Simulation summary

DFT (PBE) predicts that rhombohedral Pu2Pt3Au (space group No. 166) has a volume of 20 Å³/atom.

DFT (PBE) predicts that orthorhombic LiBe2BO4 (space group No. 31) has a volume of 7 Å³/atom.

r2SCAN meta-GGA predicts that hexagonal Hf5Ir3 (space group No. 193) has a density of 16.23 g/cm³, an energy above competing phases of 19 meV/atom, a cohesive energy of 7.50 eV/atom and a states at Fermi level of 0.87 per eV per atom.

r2SCAN meta-GGA predicts that Ba2TiTaO6 (space group Fm-3m) has a volume of 13 Å³/atom.

r2SCAN+U gives rhombohedral Ba2Ni3F12 (space group No. 148) a formation energy of -2.8 eV/atom.

r2SCAN meta-GGA gives rhombohedral Y2Pt9Ga8 (space group No. 166) a magnetic moment of 0.0 μB/atom.

HSE06 hybrid DFT gives Li2BeO2 (space group Ibam) a calculated least direct gap of 8.23 eV.

r2SCAN meta-GGA gives monoclinic IrVO4 (space group No. 4) a volume of 10 Å³/atom.

HSE06 hybrid DFT predicts that LiBC (space group F-43m) has a calculated least direct gap of 4.99 eV, a density of 2.67 g/cm³ and an energy above competing phases of 603 meV/atom.

r2SCAN meta-GGA gives cubic EuZrN2 (space group No. 227) a volume of 14 Å³/atom.

When Pb(OH)I (iodolaurionite, Pnma) is measured, the density is 6.827 g/cm³ (single crystal, 288 K, specific gravity). r2SCAN meta-GGA gives monoclinic Pb(OH)I (space group No. 12) a density of 6.55 g/cm³, an energy above competing phases of -30 meV/atom and a cohesive energy of 3.36 eV/atom.

r2SCAN meta-GGA predicts that orthorhombic BeCO3 (space group No. 40) has an electronic permittivity by r2SCAN of 2.39.